[DSH] ordered CdSe0.5S0.5 (space group Pmc2_1, No. 26): theoretical direct gap Eg,dir = 2.091 eV, median energy of optical transitions = 6.558 eV
[GFN1-xTB (tight binding)] Ga4AlInN6 (gallium aluminum indium nitride) (space group Cmmm, No. 65), uniaxial strain ∥ [001]: +1.6% (remark: without LO-TO splitting): ω_max(Γ) = 449 1/cm
[rVV10] C7H5NO5 (space group P-1, No. 2) (remark: doubtful: the cell isn't fully relaxed): hole effective mass mh* harmonically averaged over directions = 2.886 m₀
[rVV10] C8H12S4 (space group P-1, No. 2), at 1.5 GPa (remark: doubtful): CBM effective mass = 1.93 m₀
[r2SCAN+D3(BJ)] HfOI2 (space group R3m, No. 160): median energy of optical transitions = 5.389 eV
[HSE06] MoWSi4 (space group P4/nmm), +2% biaxial strain in the (001) plane: density of states within about 0.4 eV of the Fermi energy = 0.054 states/eV per atom
[HSE06] ordered Ga0.5Al0.5Se (space group I4/mcm, No. 140): unit cell dimension a = 7.815 Å, c = 6.208 Å, density ρ = 4.461 g cm⁻³, ⟨dNN⟩ = 2.578 Å, distance from aluminum to the closest atom in its first coordination shell = 2.402 Å, maximum first-shell bond length around aluminum = 2.402 Å
[r²SCAN] Pt2Cu3Al5 intermetallic (space group P4/mmm, No. 123), uniaxial strain ∥ [110]: +2.4%: strain averaged over the two transverse directions = -0.751 %
[PBEsol] LaP (space group Fm-3m), on the lattice of AmP: ⟨dNN⟩ = 2.816 Å, average of the 6 shortest interatomic distances from the La site = 2.816 Å
[MACE-MPA-0 (machine-learned potential)] ZnGaF5 (zinc gallium fluoride) (space group Immm, No. 71): volume per atom = 13.1 Å3/atom
[rev-vdW-DF2] arsenic trichloride (space group R-3, No. 148): volume per atom = 28.6 Å3/atom
[PET-OMat-S (machine-learned potential)] MnCo3Ga4 (space group P4/mmm): volume per atom = 12.3 Å3/atom
[r²SCAN] CuNi5Zn2 intermetallic (space group I4/mmm, No. 139), in the CuNi5Al2 lattice: total magnetic moment per atom = 0.23 μ_B/atom
[LDA] CdBr2, sheet, +2% uniaxial strain in its plane, at right angles to a shortest lattice vector, other dimensions held: E_strained − E_unstrained = 1.717 meV/atom, uniaxial membrane stress (negative in compression) = 0.601 N/m
[r2SCAN+D3(BJ)] Zr2TiVS8 (zirconium titanium vanadium sulfide) (space group P-3m1, No. 164), at 4 GPa: ΔV/V = -7.891 %
[LDA] PbCd2Se2Te (space group P3m1, No. 156), in the PbMg2Se2Te lattice: theoretical band gap = 0.00 eV